{"compound": "amorphous Si59H32N9 at 2.355 g/cm³", "method": "r2SCAN+rVV10", "remark": "a learned potential made the glass", "elastic modulus (E) [GPa]": 104.250, "average coordination number": 3.896, "average bond length [Å]": 2.186, "energy of formation from the elements [eV/atom]": 0.061, "mean normal stress (positive in compression) [GPa]": 7.014}
{"compound": "amorphous Si55C45 at 2.476 g/cm³", "method": "r2SCAN+rVV10", "remark": "a learned potential made the glass", "elastic modulus (E) [GPa]": 197.810, "average bond length [Å]": 1.980, "energy of formation from the elements [eV/atom]": 0.280, "mean normal stress (positive in compression) [GPa]": -10.421}
{"compound": "glassy C:H (10 at.% H, 2.555 g/cc)", "method": "r2SCAN+rVV10", "remark": "a learned potential made the glass", "elastic modulus (E) [GPa]": 406.400, "average coordination number": 3.335, "average bond length [Å]": 1.484, "energy of formation from the elements [eV/atom]": 0.532, "mean normal stress (positive in compression) [GPa]": 4.888}
{"compound": "glassy silicon-nitrogen-oxygen (68 at.% Si, 24 at.% N and 8 at.% O, 2.502 g/cc)", "method": "r2SCAN+rVV10", "remark": "a learned potential made the glass", "elastic modulus (E) [GPa]": 141.013, "average coordination number": 3.583, "average bond length [Å]": 2.059, "energy of formation from the elements [eV/atom]": -0.582, "mean normal stress (positive in compression) [GPa]": -1.630}
{"compound": "glassy SiC:H (85 at.% Si, 7 at.% C and 8 at.% H, 2.114 g/cc)", "method": "r2SCAN+rVV10", "remark": "a learned potential made the glass", "elastic modulus (E) [GPa]": 97.546, "average bond length [Å]": 2.322, "energy of formation from the elements [eV/atom]": 0.296, "mean normal stress (positive in compression) [GPa]": -2.687}
{"compound": "glassy silicon-boron-oxygen (39 at.% Si, 55 at.% B and 6 at.% O, 2.184 g/cc)", "method": "r2SCAN+rVV10", "remark": "a learned potential made the glass", "elastic modulus (E) [GPa]": 147.938, "average coordination number": 4.627, "average bond length [Å]": 1.977, "energy of formation from the elements [eV/atom]": 0.097, "mean normal stress (positive in compression) [GPa]": -4.886}
{"compound": "glassy SiC4 (2.629 g/cc)", "method": "r2SCAN+rVV10", "remark": "a learned potential made the glass", "elastic modulus (E) [GPa]": 277.271, "average coordination number": 3.484, "average bond length [Å]": 1.663, "energy of formation from the elements [eV/atom]": 0.524, "mean normal stress (positive in compression) [GPa]": 2.191}
{"compound": "glassy SiN0.515 (2.391 g/cc)", "method": "r2SCAN+rVV10", "remark": "a learned potential made the glass", "elastic modulus (E) [GPa]": 143.542, "average coordination number": 3.573, "average bond length [Å]": 2.036, "energy of formation from the elements [eV/atom]": -0.438, "mean normal stress (positive in compression) [GPa]": -5.260}
{"compound": "glassy SiN0.299 (2.250 g/cc)", "method": "r2SCAN+rVV10", "remark": "a learned potential made the glass", "elastic modulus (E) [GPa]": 120.197, "average coordination number": 3.697, "average bond length [Å]": 2.168, "energy of formation from the elements [eV/atom]": -0.152, "mean normal stress (positive in compression) [GPa]": -5.170}
{"compound": "glassy SiN0.149 (2.555 g/cc)", "method": "r2SCAN+rVV10", "remark": "a learned potential made the glass", "elastic modulus (E) [GPa]": 131.096, "average bond length [Å]": 2.230, "energy of formation from the elements [eV/atom]": 0.048, "mean normal stress (positive in compression) [GPa]": 1.924}
{"compound": "amorphous C50N25Si25 at 3.194 g/cm³", "method": "r2SCAN+rVV10", "remark": "a learned potential made the glass", "elastic modulus (E) [GPa]": 369.214, "average coordination number": 3.496, "average bond length [Å]": 1.651, "energy of formation from the elements [eV/atom]": -0.097, "mean normal stress (positive in compression) [GPa]": 12.203}
{"compound": "glassy C:H (51 at.% C and 49 at.% H, 1.513 g/cc)", "method": "r2SCAN+rVV10", "remark": "a learned potential made the glass", "elastic modulus (E) [GPa]": 51.443, "average coordination number": 3.364, "average bond length [Å]": 1.451, "energy of formation from the elements [eV/atom]": 0.062, "mean normal stress (positive in compression) [GPa]": 3.850}
{"compound": "glassy SiCN:H (14 at.% Si, 62 at.% C, 16 at.% N and 8 at.% H, 2.370 g/cc)", "method": "r2SCAN+rVV10", "remark": "a learned potential made the glass", "elastic modulus (E) [GPa]": 201.918, "average coordination number": 3.191, "average bond length [Å]": 1.570, "energy of formation from the elements [eV/atom]": 0.152, "mean normal stress (positive in compression) [GPa]": 0.307}
{"compound": "glassy SiC0.266 (2.390 g/cc)", "method": "r2SCAN+rVV10", "remark": "a learned potential made the glass", "elastic modulus (E) [GPa]": 140.763, "average bond length [Å]": 2.195, "energy of formation from the elements [eV/atom]": 0.259, "mean normal stress (positive in compression) [GPa]": -4.103}
{"compound": "glassy SiC:H (39 at.% Si, 26 at.% C and 35 at.% H, 1.929 g/cc)", "method": "r2SCAN+rVV10", "remark": "a learned potential made the glass", "elastic modulus (E) [GPa]": 80.671, "average bond length [Å]": 1.937, "energy of formation from the elements [eV/atom]": 0.077, "mean normal stress (positive in compression) [GPa]": -1.183}
{"compound": "glassy SiC:H (74 at.% Si, 5 at.% C and 21 at.% H, 2.117 g/cc)", "method": "r2SCAN+rVV10", "remark": "a learned potential made the glass", "elastic modulus (E) [GPa]": 91.330, "average coordination number": 3.974, "average bond length [Å]": 2.330, "energy of formation from the elements [eV/atom]": 0.196, "mean normal stress (positive in compression) [GPa]": 0.697}
{"compound": "glassy SiC:H (64 at.% Si, 12 at.% C and 24 at.% H, 2.079 g/cc)", "method": "r2SCAN+rVV10", "remark": "a learned potential made the glass", "elastic modulus (E) [GPa]": 88.622, "average coordination number": 3.942, "average bond length [Å]": 2.266, "energy of formation from the elements [eV/atom]": 0.207, "mean normal stress (positive in compression) [GPa]": -0.438}
{"compound": "glassy SiC:H (44 at.% Si, 30 at.% C and 26 at.% H, 2.052 g/cc)", "method": "r2SCAN+rVV10", "remark": "a learned potential made the glass", "elastic modulus (E) [GPa]": 101.781, "average bond length [Å]": 1.954, "energy of formation from the elements [eV/atom]": 0.118, "mean normal stress (positive in compression) [GPa]": -2.583}
{"compound": "glassy C:H (78 at.% C and 22 at.% H, 2.661 g/cc)", "method": "r2SCAN+rVV10", "remark": "a learned potential made the glass", "elastic modulus (E) [GPa]": 473.606, "average coordination number": 3.573, "average bond length [Å]": 1.500, "energy of formation from the elements [eV/atom]": 0.380, "mean normal stress (positive in compression) [GPa]": 14.089}
{"compound": "glassy SiN:H (41 at.% Si, 30 at.% N and 29 at.% H, 2.366 g/cc)", "method": "r2SCAN+rVV10", "remark": "a learned potential made the glass", "elastic modulus (E) [GPa]": 127.423, "average bond length [Å]": 1.866, "energy of formation from the elements [eV/atom]": -0.515, "mean normal stress (positive in compression) [GPa]": 1.541}
{"compound": "amorphous B74H26 at 1.725 g/cm³", "method": "r2SCAN+rVV10", "remark": "a learned potential made the glass", "elastic modulus (E) [GPa]": 137.538, "average coordination number": 6.031, "average bond length [Å]": 1.787, "energy of formation from the elements [eV/atom]": 0.094, "mean normal stress (positive in compression) [GPa]": -0.732}
{"compound": "glassy SiB8.5N3 (2.803 g/cc)", "method": "r2SCAN+rVV10", "remark": "a learned potential made the glass", "elastic modulus (E) [GPa]": 390.513, "average coordination number": 4.650, "average bond length [Å]": 1.730, "energy of formation from the elements [eV/atom]": -0.235, "mean normal stress (positive in compression) [GPa]": 3.297}
{"compound": "glassy SiBN:H (22 at.% Si, 37 at.% B, 25 at.% N and 16 at.% H, 2.419 g/cc)", "method": "r2SCAN+rVV10", "remark": "a learned potential made the glass", "elastic modulus (E) [GPa]": 187.396, "average coordination number": 3.940, "average bond length [Å]": 1.776, "energy of formation from the elements [eV/atom]": -0.348, "mean normal stress (positive in compression) [GPa]": 3.310}
{"compound": "glassy SiC:H (55 at.% Si, 12 at.% C and 33 at.% H, 1.803 g/cc)", "method": "r2SCAN+rVV10", "remark": "a learned potential made the glass", "elastic modulus (E) [GPa]": 57.184, "average coordination number": 3.908, "average bond length [Å]": 2.293, "energy of formation from the elements [eV/atom]": 0.159, "mean normal stress (positive in compression) [GPa]": -1.466}
{"compound": "glassy SiN1.083 (2.539 g/cc)", "method": "r2SCAN+rVV10", "remark": "a learned potential made the glass", "elastic modulus (E) [GPa]": 183.357, "average bond length [Å]": 1.813, "energy of formation from the elements [eV/atom]": -0.859, "mean normal stress (positive in compression) [GPa]": -6.007}
{"compound": "glassy SiC6.143 (2.152 g/cc)", "method": "r2SCAN+rVV10", "remark": "a learned potential made the glass", "elastic modulus (E) [GPa]": 200.032, "average coordination number": 3.208, "average bond length [Å]": 1.602, "energy of formation from the elements [eV/atom]": 0.582, "mean normal stress (positive in compression) [GPa]": -4.369}
{"compound": "glassy SiCN:H (47 at.% Si, 24 at.% C, 9 at.% N and 20 at.% H, 2.369 g/cc)", "method": "r2SCAN+rVV10", "remark": "a learned potential made the glass", "elastic modulus (E) [GPa]": 150.332, "average bond length [Å]": 1.975, "energy of formation from the elements [eV/atom]": -0.024, "mean normal stress (positive in compression) [GPa]": -3.489}
{"compound": "glassy SiBN:H (22 at.% Si, 27 at.% B, 27 at.% N and 24 at.% H, 2.616 g/cc)", "method": "r2SCAN+rVV10", "remark": "a learned potential made the glass", "elastic modulus (E) [GPa]": 218.721, "average bond length [Å]": 1.741, "energy of formation from the elements [eV/atom]": -0.393, "mean normal stress (positive in compression) [GPa]": 10.502}
{"compound": "glassy SiB0.667 (1.956 g/cc)", "method": "r2SCAN+rVV10", "remark": "a learned potential made the glass", "elastic modulus (E) [GPa]": 106.538, "average coordination number": 4.493, "average bond length [Å]": 2.120, "energy of formation from the elements [eV/atom]": 0.395, "mean normal stress (positive in compression) [GPa]": -5.715}
{"compound": "glassy silicon-carbon-oxygen-hydrogen (56 at.% Si, 31 at.% C, 6 at.% O and 7 at.% H, 2.171 g/cc)", "method": "r2SCAN+rVV10", "remark": "a learned potential made the glass", "elastic modulus (E) [GPa]": 116.503, "average bond length [Å]": 1.996, "energy of formation from the elements [eV/atom]": 0.008, "mean normal stress (positive in compression) [GPa]": -4.660}
{"compound": "amorphous C42Si25N17H16 at 2.032 g/cm³", "method": "r2SCAN+rVV10", "remark": "a learned potential made the glass", "elastic modulus (E) [GPa]": 123.924, "average coordination number": 3.341, "average bond length [Å]": 1.713, "energy of formation from the elements [eV/atom]": -0.029, "mean normal stress (positive in compression) [GPa]": -2.980}
{"compound": "glassy silicon-nitrogen-oxygen-hydrogen (68 at.% Si, 8 at.% N, 10 at.% O and 14 at.% H, 2.371 g/cc)", "method": "r2SCAN+rVV10", "remark": "a learned potential made the glass", "elastic modulus (E) [GPa]": 101.501, "average bond length [Å]": 2.156, "energy of formation from the elements [eV/atom]": -0.349, "mean normal stress (positive in compression) [GPa]": 2.715}